Compound	Case	Theory	Remark	Result
neutral Si–N hydrolysis of Si(NH2)F2-N(SiH3)2 (Si3N4 cluster model) in water	neat H₂O, associative path, 3 added explicit H₂O	ωB97M-V/SMD//B3LYP-D4	this method missed its lab check	ΔE_elec of the reactant complex vs. separated reactants -24.9 kJ mol⁻¹; electronic energy of transition state 1 (silicon–oxygen bond formation) referenced to the infinitely separated reactants -19.7 kJ mol⁻¹; electronic energy of formation of the first intermediate (adduct) from the isolated reactants -34.5 kJ mol⁻¹; electronic energy of the second transition state (3 hydrogen transfers) with respect to the isolated reactants -18.8 kJ mol⁻¹; E_elec rel. to isolated reactants (2nd intermediate, adduct) -85.6 kJ mol⁻¹; third-transition-state electronic energy ΔE measured from the isolated reactants (Si–O bond making) -64.2 kJ mol⁻¹
breaking of the Si-N bond by F⁻(aq) in silicon nitride modeled as the cluster Si(OH)3-NH2	1 further explicit water, etchant at 1 mol/L, associative path	ωB97M-V/SMD//B3LYP-D4	this method missed its lab check; with so few waters the separated reactants lie too high, so the etchant seems too reactive	ΔE_elec of the reactant complex vs. separated reactants -59.3 kJ mol⁻¹; electronic energy of transition state 1 (silicon–fluorine bond formation) referenced to the infinitely separated reactants -37.4 kJ mol⁻¹; electronic energy of formation of the first intermediate (adduct) from the isolated reactants -60.5 kJ mol⁻¹; ΔE(TS2, H transfer) relative to separated reactants -35.7 kJ mol⁻¹; E_elec rel. to isolated reactants (2nd intermediate, adduct) -51.8 kJ mol⁻¹; electronic energy of the hydrogen-transfer transition state (TS3) referenced to the infinitely separated reactants -48.9 kJ mol⁻¹
the aqueous cleavage of the Si-Si bond of Si(SiH3)(SnH3)(OH)-SiH3 (a cluster model of SiGeSn) by OH⁻	3 further explicit waters, etchant at 1 mol/L, associative path	ωB97M-V/SMD//B3LYP-D4	this method missed its lab check	ΔE_elec of the reactant complex vs. separated reactants -81.9 kJ mol⁻¹; TS1 electronic energy relative to infinitely separated reactants (Si-O bond forming, H transferring) -31.7 kJ mol⁻¹; electronic energy of formation of the first intermediate (adduct) from the isolated reactants -51.6 kJ mol⁻¹; electronic energy of TS2 (Si–Si bond cleavage) relative to separated reactants -55.0 kJ mol⁻¹; ΔE_elec of INT2 (bond broken, new group on the center) vs. separated reactants -64.8 kJ mol⁻¹; electronic energy of the hydrogen-transfer transition state (TS3) referenced to the infinitely separated reactants -52.2 kJ mol⁻¹
the aqueous cleavage of the Sc-N bond of Sc(OH)2(H2O)-NHSc(OH)2(H2O) (a cluster model of ScN) by HCl	3 further explicit waters, etchant at 1 mol/L, its parts already together, a path on which the metal first binds the new group	ωB97M-V/SMD//B3LYP-D4	this method missed its lab check; includes the metal's uptake of water; the metal may hold too few waters; forms with a further bridge, which can be much lower, were left out	ΔE_elec of the reactant complex vs. separated reactants -206.7 kJ mol⁻¹; electronic energy of transition state 1 (scandium–chlorine bond formation) referenced to the infinitely separated reactants -165.3 kJ mol⁻¹; E_el(intermediate) − E_el(separated reactants) with the bond intact and a new non-H2O ligand on the metal -206.0 kJ mol⁻¹; electronic energy of TS2 (Sc-N bond cleavage and H transfer) relative to the separated reactants -144.9 kJ mol⁻¹; relative electronic energy of the product complex (separated reactants set to zero) -240.6 kJ mol⁻¹
Sn–O bond cleavage in Sn(OH)2F-OSn(OH)3 (a cluster model of SnO2) by HF together with H3O⁺ in aqueous solution	extra explicit H2O: 3, etchant: 1 mol/L, preassociated, pathway: metal binds incoming ligand first	ωB97M-V/SMD//B3LYP-D4	this method missed its lab check; includes the metal's uptake of water; the metal may hold too few waters; forms with a further bridge, which can be much lower, were left out	ΔE_elec of the reactant complex vs. separated reactants -197.7 kJ mol⁻¹; relative electronic energy of IM1 with the bond uncleaved and a new non-water group on the metal center (separated reactants as zero) -255.2 kJ mol⁻¹; electronic energy of the second transition state (2 hydrogen transfers) with respect to the isolated reactants -191.5 kJ mol⁻¹; electronic energy of the second intermediate (bond intact, new non-water ligand on the metal) relative to separated reactants -194.3 kJ mol⁻¹; TS3 electronic energy (Sn-O bond breaks, vs. free reactants) -185.2 kJ mol⁻¹; relative electronic energy of the product complex (separated reactants set to zero) -228.5 kJ mol⁻¹
aqueous cleavage of the Si-C bond of Si(OH)3-CH2SiH3 (a cluster model of SiC or SiCO) by two HF	1 M pre-complexed etchant, +3 explicit H2O, associative route	ωB97M-V/SMD//B3LYP-D4	this method missed its lab check	ΔE_elec of the reactant complex vs. separated reactants -43.4 kJ mol⁻¹; electronic energy of transition state 1 (silicon–fluorine bond formation) referenced to the infinitely separated reactants -4.8 kJ mol⁻¹; electronic energy ΔE of the addition intermediate referenced to the free reactants -19.0 kJ mol⁻¹; electronic energy of TS2 (Si-C bond cleavage and H transfer) relative to the separated reactants 97.0 kJ mol⁻¹; relative electronic energy of the product complex (separated reactants set to zero) -134.3 kJ mol⁻¹
the aqueous cleavage of the Sn-N bond of Sn(OH)3-NHSn(OH)3 (a cluster model of the oxidised surface of a nitride of Sn) by H2O2 (keeping its O-O bond)	3 further explicit waters, etchant at 1 mol/L, a path on which the metal first binds the new group	ωB97M-V/SMD//B3LYP-D4	this method missed its lab check; includes the metal's uptake of water; the metal may hold too few waters; forms with a further bridge, which can be much lower, were left out	ΔE_elec of the reactant complex vs. separated reactants -185.3 kJ mol⁻¹; electronic energy of the first transition state relative to the separated reactants (Sn-O forms, Sn-O breaks and H transfer) -83.7 kJ/mol; E_el(intermediate) − E_el(separated reactants) with the bond intact and a new non-H2O ligand on the metal -171.6 kJ mol⁻¹; second-step (Sn–N bond scission) transition-state electronic energy relative to the reactants at infinite separation -113.0 kJ mol⁻¹; relative electronic energy of the product complex (separated reactants set to zero) -170.4 kJ mol⁻¹
oxidation of the Si–Ge bond in Si(GeH3)(OH)2-GeH3 (a cluster model of SiGe) by aqueous H2O2 in the presence of HCl	microsolvated by 3 additional waters, 1 M etchant with its components preassociated, oxidation via a stepwise route	ωB97M-V/SMD//B3LYP-D4	this method missed its lab check	ΔE_elec of the reactant complex vs. separated reactants -49.8 kJ mol⁻¹; TS1 electronic energy relative to infinitely separated reactants (Si-O bond forming, H transferring) 2.3 kJ mol⁻¹; electronic energy ΔE of the addition intermediate referenced to the free reactants -13.1 kJ mol⁻¹; electronic energy of the second transition state relative to the separated reactants (Ge-O forms, Si-Ge breaks, O-O breaks and H transfer) 41.2 kJ/mol; relative electronic energy of the product complex (separated reactants set to zero) -529.9 kJ mol⁻¹
aqueous cleavage of the Si-O bond of Si(OH)2-O in the ring Si(OH)2O(SiH2O) (a cluster model of strained SiO2) by water (helped by H3PO4)	1 M etchant, 3 more waters treated explicitly, associative channel	ωB97M-V/SMD//B3LYP-D4	this method missed its lab check	ΔE_elec of the reactant complex vs. separated reactants -44.0 kJ mol⁻¹; electronic energy of transition state 1 (silicon–oxygen bond formation) referenced to the infinitely separated reactants -38.1 kJ mol⁻¹; electronic energy ΔE of the addition intermediate referenced to the free reactants -55.5 kJ mol⁻¹; ΔE_el(TS2, Si–O cleavage + 3 H transfers) vs. separated reactants -32.3 kJ mol⁻¹; relative electronic energy of the product complex (separated reactants set to zero) -145.6 kJ mol⁻¹
Si–O bond cleavage by aqueous HF2⁻ at Si(OH)2-O in the Si(OH)2O(SiH2O)2 ring (a cluster model of strained SiO2)	1 M etchant, 3 more waters treated explicitly, associative channel	ωB97M-V/SMD//B3LYP-D4	this method missed its lab check	ΔE_elec of the reactant complex vs. separated reactants -53.1 kJ mol⁻¹; electronic energy of transition state 1 (silicon–fluorine bond formation) referenced to the infinitely separated reactants -29.5 kJ mol⁻¹; electronic energy ΔE of the addition intermediate referenced to the free reactants -44.8 kJ mol⁻¹; electronic energy of TS2 (Si-O bond cleavage and H transfer) relative to the separated reactants -35.5 kJ mol⁻¹; relative electronic energy of the product complex (separated reactants set to zero) -78.1 kJ mol⁻¹
Si-H cleavage by H2O(l) in Si(SiH3)2(OH)-H (cluster model for Si)	neat H₂O, associative path, 3 added explicit H₂O	ωB97M-V/SMD//B3LYP-D4	this method missed its lab check	ΔE_elec of the reactant complex vs. separated reactants -33.3 kJ mol⁻¹; E_el(TS1) − E_el(separated reactants) for Si–O bond formation with 2 H transfers 45.6 kJ mol⁻¹; electronic energy ΔE of the addition intermediate referenced to the free reactants 37.8 kJ mol⁻¹; electronic energy of TS2 (Si–H bond cleavage and H transfer) relative to separated reactants 61.2 kJ mol⁻¹; relative electronic energy of the product complex (separated reactants set to zero) -80.2 kJ mol⁻¹
the aqueous cleavage of the Si-N bond of Si(OSi(OH)3)(OH)2-NHSiH3 (a cluster model of nitride with silica on it) by HF	3 further explicit waters, etchant at 1 mol/L, associative path	ωB97M-V/SMD//B3LYP-D4	this method missed its lab check	ΔE_elec of the reactant complex vs. separated reactants -54.2 kJ mol⁻¹; electronic energy of transition state 1 (silicon–fluorine bond formation) referenced to the infinitely separated reactants -41.0 kJ mol⁻¹; electronic energy ΔE of the addition intermediate referenced to the free reactants -100.8 kJ mol⁻¹; second-step (Si–N bond scission) transition-state electronic energy relative to the reactants at infinite separation -81.0 kJ mol⁻¹; relative electronic energy of the product complex (separated reactants set to zero) -104.7 kJ mol⁻¹
reaction of H2O2 with GeF3–OGe(OH)3 (model compound for GeO2) in water that cleaves the Ge–O linkage but not the reagent's O–O bond	1 M etchant, 3 more waters treated explicitly, associative channel	ωB97M-V/SMD//B3LYP-D4	this method missed its lab check	ΔE_elec of the reactant complex vs. separated reactants -42.5 kJ mol⁻¹; electronic energy of formation of the first intermediate (adduct) from the isolated reactants -71.2 kJ mol⁻¹; ΔE(TS2, H transfer) relative to separated reactants -68.5 kJ mol⁻¹; E_elec rel. to isolated reactants (2nd intermediate, adduct) -84.8 kJ mol⁻¹; third-transition-state electronic energy ΔE measured from the isolated reactants (Ge–O bond making) -73.4 kJ mol⁻¹; ΔE_elec of the adduct intermediate Int3 vs. separated reactants -94.2 kJ mol⁻¹
aqueous oxidation of the Ge-Ge bond of Ge(GeH3)(SiH3)(OH)-GeH3 (a cluster model of SiGe) by peracetic acid	3 additional explicit water molecules, 1 M etchant, single-step oxidation	ωB97M-V/SMD//B3LYP-D4	this method missed its lab check	ΔE_elec of the reactant complex vs. separated reactants -44.8 kJ mol⁻¹; relative electronic energy of the product complex (separated reactants set to zero) -420.4 kJ mol⁻¹
aqueous etch step in which water breaks the Si-H bond of Si(SiH3)3-H (cluster model for silicon) with the aid of NH3	1 M etchant, 3 more waters treated explicitly, associative channel	ωB97M-V/SMD//B3LYP-D4	this method missed its lab check	ΔE_elec of the reactant complex vs. separated reactants -24.2 kJ mol⁻¹; TS1 electronic energy relative to infinitely separated reactants (Si-O bond forming, H transferring) 19.8 kJ mol⁻¹; electronic energy ΔE of the addition intermediate referenced to the free reactants 8.9 kJ mol⁻¹; electronic energy of the second transition state relative to the separated reactants (Si-H breaks and 2 H transfers) 57.2 kJ/mol; relative electronic energy of the product complex (separated reactants set to zero) -47.8 kJ mol⁻¹
aqueous cleavage of the B-O bond of B(OH)2-OSi(OH)3 (a cluster model of borosilicate glass) by acetic acid	1 M etchant, 3 more waters treated explicitly, associative channel	ωB97M-V/SMD//B3LYP-D4	this method missed its lab check	ΔE_elec of the reactant complex vs. separated reactants -48.5 kJ mol⁻¹; TS1 electronic energy relative to infinitely separated reactants (B-O bond forming, H transferring) -9.0 kJ mol⁻¹; electronic energy of formation of the first intermediate (adduct) from the isolated reactants -21.7 kJ mol⁻¹; ΔE(TS2, H transfer) relative to separated reactants -10.0 kJ mol⁻¹; E_elec rel. to isolated reactants (2nd intermediate, adduct) -11.0 kJ mol⁻¹; TS3 electronic energy (B-O bond breaks, vs. free reactants) -6.3 kJ mol⁻¹
the aqueous oxidation of the Ge-Ge bond of GeH(GeH3)(SiH3)-GeH3 (a cluster model of SiGe) by H2O2	3 further explicit waters, etchant at 1 mol/L, one-step oxidation	ωB97M-V/SMD//B3LYP-D4	this method missed its lab check	ΔE_elec of the reactant complex vs. separated reactants -26.5 kJ mol⁻¹; relative electronic energy of the product complex (separated reactants set to zero) -373.4 kJ mol⁻¹
the aqueous cleavage of the Si-N bond of Si(NH2)2(OH)-NH2 (a cluster model of silicon nitride) by HF2⁻	3 further explicit waters, etchant at 1 mol/L, associative path	ωB97M-V/SMD//B3LYP-D4	this method missed its lab check	ΔE_elec of the reactant complex vs. separated reactants -61.4 kJ mol⁻¹; electronic energy of transition state 1 (silicon–fluorine bond formation) referenced to the infinitely separated reactants -35.9 kJ mol⁻¹; electronic energy of formation of the first intermediate (adduct) from the isolated reactants -110.9 kJ mol⁻¹; E_elec rel. to isolated reactants (2nd intermediate, adduct) -112.0 kJ mol⁻¹; second-step (Si–N bond scission) transition-state electronic energy relative to the reactants at infinite separation -85.4 kJ mol⁻¹; relative electronic energy of the product complex (separated reactants set to zero) -105.2 kJ mol⁻¹
Si-N bond breaking in silicon nitride (modeled by the cluster Si(NHSiH3)2F-NHSiH3) by an aqueous HF/HOAc etchant	1 M pre-complexed etchant, +3 explicit H2O, associative route	ωB97M-V/SMD//B3LYP-D4	this method missed its lab check	ΔE_elec of the reactant complex vs. separated reactants -34.1 kJ mol⁻¹; electronic energy of transition state 1 (silicon–fluorine bond formation) referenced to the infinitely separated reactants -22.4 kJ mol⁻¹; electronic energy of formation of the first intermediate (adduct) from the isolated reactants -56.7 kJ mol⁻¹; ΔE(TS2, H transfer) relative to separated reactants -56.3 kJ mol⁻¹; E_elec rel. to isolated reactants (2nd intermediate, adduct) -90.6 kJ mol⁻¹; ΔE_elec of the adduct intermediate Int3 vs. separated reactants -92.1 kJ mol⁻¹
hydrolytic splitting of the B(OH)2-OSi(OH)3 cluster (borosilicate glass model) at its B-O linkage by H3O⁺ in acidic aqueous solution	no further explicit waters, etchant at 1 mol/L, associative path	ωB97M-V/SMD//B3LYP-D4	this method missed its lab check; with so few waters the separated reactants lie too high, so the etchant seems too reactive	ΔE_elec of the reactant complex vs. separated reactants -48.4 kJ mol⁻¹; electronic energy of transition state 1 (boron–oxygen bond formation) referenced to the infinitely separated reactants 27.6 kJ mol⁻¹; electronic energy ΔE of the addition intermediate referenced to the free reactants 10.3 kJ mol⁻¹; second-step (B–O bond scission) transition-state electronic energy relative to the reactants at infinite separation 11.9 kJ mol⁻¹; relative electronic energy of the product complex (separated reactants set to zero) -20.9 kJ mol⁻¹
the aqueous cleavage of the Ge-Si bond of Ge(SiH3)(OH)2-SiH3 (a cluster model of SiGe) by NH3	3 further explicit waters, etchant at 1 mol/L, direct path with no adduct	ωB97M-V/SMD//B3LYP-D4	this method missed its lab check	ΔE_elec of the reactant complex vs. separated reactants -43.2 kJ mol⁻¹; electronic energy of the intermediate (bond cleaved, new group on the center) relative to the separated reactants 73.9 kJ mol⁻¹; ΔE(TS2, H transfer) relative to separated reactants 87.9 kJ mol⁻¹; relative electronic energy of the product complex (separated reactants set to zero) -38.8 kJ mol⁻¹
reaction of H2O2 with Si(OH)2F–OSi(OH)3 (model compound for SiO2) in water that cleaves the Si–O linkage but not the reagent's O–O bond	1 M etchant, 3 more waters treated explicitly, associative channel	ωB97M-V/SMD//B3LYP-D4	this method missed its lab check	ΔE_elec of the reactant complex vs. separated reactants -65.8 kJ mol⁻¹; TS1 electronic energy relative to infinitely separated reactants (Si-O bond forming, H transferring) -24.8 kJ mol⁻¹; electronic energy of formation of the first intermediate (adduct) from the isolated reactants -32.7 kJ mol⁻¹; ΔE(TS2, H transfer) relative to separated reactants -1.5 kJ mol⁻¹; E_elec rel. to isolated reactants (2nd intermediate, adduct) -5.1 kJ mol⁻¹; TS3 electronic energy (Si-O bond breaks, vs. free reactants) 6.2 kJ mol⁻¹
Ge-N bond breaking at the oxidized surface of germanium nitride (modeled by the cluster Ge(OH)3-NHGe(OH)3) by an aqueous F⁻ etchant	1 M etchant, 3 more waters treated explicitly, associative channel	ωB97M-V/SMD//B3LYP-D4	this method missed its lab check	ΔE_elec of the reactant complex vs. separated reactants -72.8 kJ mol⁻¹; electronic energy of transition state 1 (germanium–fluorine bond formation) referenced to the infinitely separated reactants -62.7 kJ mol⁻¹; electronic energy of formation of the first intermediate (adduct) from the isolated reactants -79.8 kJ mol⁻¹; ΔE(TS2, H transfer) relative to separated reactants -26.3 kJ mol⁻¹; E_elec rel. to isolated reactants (2nd intermediate, adduct) -79.6 kJ mol⁻¹; electronic energy of the hydrogen-transfer transition state (TS3) referenced to the infinitely separated reactants -61.5 kJ mol⁻¹
aqueous-phase scission of the silicon–oxygen bond in Si(OSiH3)2(OH)-OSiH3 (a molecular model for SiO2) by the H2F3⁻ ion	1 M etchant, 3 more waters treated explicitly, associative channel	ωB97M-V/SMD//B3LYP-D4	this method missed its lab check	ΔE_elec of the reactant complex vs. separated reactants -37.4 kJ mol⁻¹; E_el(TS1) − E_el(separated reactants) for Si–F bond formation with 2 H transfers -33.2 kJ mol⁻¹; electronic energy of formation of the first intermediate (adduct) from the isolated reactants -48.9 kJ mol⁻¹; ΔE(TS2, H transfer) relative to separated reactants -41.7 kJ mol⁻¹; E_elec rel. to isolated reactants (2nd intermediate, adduct) -40.9 kJ mol⁻¹; TS3 electronic energy (Si-O bond breaks, vs. free reactants) -37.6 kJ mol⁻¹
the aqueous cleavage of the Ge-O bond of Ge(OH)2F-OGe(OH)3 (a cluster model of GeO2) by water	3 further explicit waters, in pure water, associative path	ωB97M-V/SMD//B3LYP-D4	this method missed its lab check	ΔE_elec of the reactant complex vs. separated reactants -61.5 kJ mol⁻¹; electronic energy of transition state 1 (germanium–oxygen bond formation) referenced to the infinitely separated reactants -52.5 kJ mol⁻¹; electronic energy of formation of the first intermediate (adduct) from the isolated reactants -71.1 kJ mol⁻¹; ΔE(TS2, H transfer) relative to separated reactants -62.0 kJ mol⁻¹; E_elec rel. to isolated reactants (2nd intermediate, adduct) -62.1 kJ mol⁻¹; electronic energy of the hydrogen-transfer transition state (TS3) referenced to the infinitely separated reactants -47.3 kJ mol⁻¹
aqueous cleavage of the Si-Si bond of Si(OSiH3)(SiH3)2-SiH3 (a cluster model of silicon under its native oxide) by water	neat H₂O, associative path, 3 added explicit H₂O	ωB97M-V/SMD//B3LYP-D4	this method missed its lab check	ΔE_elec of the reactant complex vs. separated reactants -24.2 kJ mol⁻¹; E_el(TS1) − E_el(separated reactants) for Si–O bond formation with 2 H transfers 45.0 kJ mol⁻¹; electronic energy of formation of the first intermediate (adduct) from the isolated reactants 45.4 kJ mol⁻¹; electronic energy of TS2 (Si–Si bond cleavage) relative to separated reactants 57.8 kJ mol⁻¹; ΔE_elec of INT2 (bond broken, new group on the center) vs. separated reactants 54.5 kJ mol⁻¹; E(TS3) − E(separated reactants) for the step with 3 H transfers 62.8 kJ mol⁻¹
the aqueous cleavage of the Sn-O bond of Sn(OH)3-OGa(OH)2(H2O) (a cluster model of an oxide of In, Ga, Zn or Sn, such as IGZO or ITO) by water	3 further explicit waters, in pure water, hydrolysis	ωB97M-V/SMD//B3LYP-D4	this method missed its lab check; includes the metal's uptake of water; the metal may hold too few waters; forms with a further bridge, which can be much lower, were left out	ΔE_elec of the reactant complex vs. separated reactants -133.8 kJ mol⁻¹; electronic energy change from isolated reactants to the transition state for tin–oxygen bond cleavage -86.3 kJ mol⁻¹; relative electronic energy of the product complex (separated reactants set to zero) -97.5 kJ mol⁻¹
aqueous cleavage of the Ge-O bond of GeH(GeH3)2-OH (a cluster model of germanium) by F⁻	1 M etchant, 3 more waters treated explicitly, associative channel	ωB97M-V/SMD//B3LYP-D4	this method missed its lab check	ΔE_elec of the reactant complex vs. separated reactants -42.7 kJ mol⁻¹; electronic energy of formation of the first intermediate (adduct) from the isolated reactants -24.3 kJ mol⁻¹; ΔE(TS2, H transfer) relative to separated reactants 16.8 kJ mol⁻¹; E_elec rel. to isolated reactants (2nd intermediate, adduct) 16.1 kJ mol⁻¹; relative electronic energy of the product complex (separated reactants set to zero) -23.9 kJ mol⁻¹
aqueous cleavage of the Si-O bond of SiF3-OPO(OH)2 (a cluster model of phosphosilicate glass) by HF with H3O⁺	1 M pre-complexed etchant, +3 explicit H2O, associative route	ωB97M-V/SMD//B3LYP-D4	this method missed its lab check	ΔE_elec of the reactant complex vs. separated reactants -62.5 kJ mol⁻¹; TS1 electronic energy relative to infinitely separated reactants (Si-F bond forming, H transferring) -52.7 kJ mol⁻¹; electronic energy of formation of the first intermediate (adduct) from the isolated reactants -103.8 kJ mol⁻¹; second-transition-state electronic energy ΔE measured from the isolated reactants (Si–O bond making) -98.8 kJ mol⁻¹; E_elec rel. to isolated reactants (2nd intermediate, adduct) -124.3 kJ mol⁻¹; TS3 electronic energy (Si-O bond breaks, vs. free reactants) -89.9 kJ mol⁻¹
the aqueous cleavage of the Si-Ge bond of Si(OSiH3)2(GeH3)-GeH3 (a cluster model of SiGe under its native oxide) by water	3 further explicit waters, in pure water, direct path with no adduct	ωB97M-V/SMD//B3LYP-D4	this method missed its lab check	ΔE_elec of the reactant complex vs. separated reactants -28.1 kJ mol⁻¹; electronic energy of the first transition state relative to the separated reactants (Si-O forms, Si-Ge breaks and H transfer) 30.5 kJ/mol; electronic energy of the intermediate (bond cleaved, new group on the center) relative to the separated reactants -0.5 kJ mol⁻¹; ΔE(TS2, H transfer) relative to separated reactants 3.1 kJ mol⁻¹; relative electronic energy of the product complex (separated reactants set to zero) -126.2 kJ mol⁻¹
aqueous-phase scission of the silicon–oxygen bond in Si(OH)F2-OSiH3 (a molecular model for SiO2) by the HF2⁻ ion	1 M etchant, 2 more waters treated explicitly, associative channel	ωB97M-V/SMD//B3LYP-D4	this method missed its lab check	ΔE_elec of the reactant complex vs. separated reactants -45.1 kJ mol⁻¹; electronic energy of transition state 1 (silicon–fluorine bond formation) referenced to the infinitely separated reactants -42.7 kJ mol⁻¹; electronic energy of formation of the first intermediate (adduct) from the isolated reactants -72.2 kJ mol⁻¹; electronic energy of the second transition state relative to the separated reactants (Si-F forms and 3 H transfers) -39.2 kJ/mol; E_elec rel. to isolated reactants (2nd intermediate, adduct) -101.2 kJ mol⁻¹; E(TS3) − E(separated reactants) for the step with 3 H transfers -56.1 kJ mol⁻¹
aqueous cleavage of the Si-O bond of Si(OH)3-OCH3 (a cluster model of deposited SiO2) by HF2⁻	1 M etchant, 3 more waters treated explicitly, associative channel	ωB97M-V/SMD//B3LYP-D4	this method missed its lab check	ΔE_elec of the reactant complex vs. separated reactants -60.9 kJ mol⁻¹; TS1 electronic energy relative to infinitely separated reactants (Si-F bond forming, H transferring) -30.8 kJ mol⁻¹; electronic energy of formation of the first intermediate (adduct) from the isolated reactants -54.9 kJ mol⁻¹; ΔE(TS2, H transfer) relative to separated reactants -25.9 kJ mol⁻¹; E_elec rel. to isolated reactants (2nd intermediate, adduct) -57.8 kJ mol⁻¹; TS3 electronic energy (Si-O bond breaks, vs. free reactants) -55.5 kJ mol⁻¹